DFT results

magnesium oxide [Fm-3m, No. 225], oxygen vacancy (VO), charge +1, spin 1/2, about Oh symmetry, nucleus: Mg with 5 O at 2.01 to 2.09 Å, with the most spin, mean of 6 alike / DD-PBE0 on HSE06 geometries (remark: the isotropic part lacks core polarization) / isotropic ²⁵Mg hyperfine coupling a: -10.1 MHz / axial ²⁵Mg hyperfine coupling b (A∥ = a + 2b): -1.36 MHz
alpha-quartz SiO2 [P3221], Mg on Si's site next to N on O's site, charge 0, spin 1/2, about C1 symmetry, nucleus: Mg with 3 O at 1.84 to 2.30 Å and 1 N at 2.10 Å, part of the defect, 2.1 Å from the atom with the most spin / HSE06 hybrid DFT (remark: the isotropic part lacks core polarization) / isotropic ²⁵Mg hyperfine coupling a: 2.56 MHz / axial ²⁵Mg hyperfine coupling b (A∥ = a + 2b): -0.34 MHz
antiferrodistortive STO, magnesium replacing titanium (MgTi), charge -1, spin 1/2, about C1 symmetry, nucleus: Mg with 6 O at 2.02 to 2.10 Å, part of the defect, 2.1 Å from the atom with the most spin / PBEsol on HSE06 geometries (remark: this charge is never the stable one; some of the distortion may be the host's own; the isotropic part lacks core polarization) / isotropic ²⁵Mg hyperfine coupling a: 0.36 MHz / axial ²⁵Mg hyperfine coupling b (A∥ = a + 2b): -0.31 MHz
alpha-aluminum oxide, hydrogen interstitial complexed with magnesium replacing aluminum (H_i–Mg_Al), charge +1, spin 1/2, about C1 symmetry, nucleus: Mg with 6 O at 1.89 to 2.22 Å, part of the defect, 3.34 Å from the atom with the most spin / PBEsol on HSE06 geometries (remark: this charge is never the stable one; the isotropic part lacks core polarization) / isotropic ²⁵Mg hyperfine coupling a: 0.03 MHz / axial ²⁵Mg hyperfine coupling b (A∥ = a + 2b): -0.09 MHz
diamond cubic silicon, substitutional magnesium (MgSi), charge -1, spin 1/2, about C3v symmetry, nucleus: Mg with 4 Si at 2.49 to 2.66 Å, part of the defect, 2.66 Å from the atom with the most spin / PBEsol on HSE06 geometries (remark: the isotropic part lacks core polarization) / isotropic ²⁵Mg hyperfine coupling a: -0.42 MHz / axial ²⁵Mg hyperfine coupling b (A∥ = a + 2b): -2.17 MHz
4H-silicon carbide [P63mc, No. 186], carbon vacancy complexed with magnesium replacing silicon (VC–MgSi), 4H polytype, charge -1, spin 1/2, on the hexagonal site of C and the quasi-cubic site of Si, about Cs symmetry, nucleus: Mg with 3 C at 2.09 to 2.12 Å, part of the defect, 3.0 Å from the atom with the most spin / PBEsol on HSE06 geometries (remark: the isotropic part lacks core polarization) / isotropic ²⁵Mg hyperfine coupling a: 0.37 MHz / axial ²⁵Mg hyperfine coupling b (A∥ = a + 2b): -0.20 MHz
carbon [Fd-3m, No. 227], substitutional magnesium (MgC), charge +1, spin 3/2, about Td symmetry, nucleus: Mg with 12 C at 1.87 to 2.56 Å, part of the defect, 1.87 Å from the atom with the most spin / HSE06 hybrid DFT (remark: the isotropic part lacks core polarization) / isotropic ²⁵Mg hyperfine coupling a: 14.2 MHz / axial ²⁵Mg hyperfine coupling b (A∥ = a + 2b): 0.00 MHz
c-indium(III) oxide, magnesium replacing indium (MgIn), charge 0, spin 1/2, on the In site with 6 O at a mean 2.19 Å, about C2 symmetry, nucleus: Mg with 6 O at 2.09 to 2.17 Å, part of the defect, 2.09 Å from the atom with the most spin / PBEsol on HSE06 geometries (remark: a lower, rearranged state exists; the isotropic part lacks core polarization) / isotropic ²⁵Mg hyperfine coupling a: 3.10 MHz / axial ²⁵Mg hyperfine coupling b (A∥ = a + 2b): 0.18 MHz